r²SCAN+rVV10 predicts that geversite (PtSb₂) has a bulk modulus B of 123 GPa.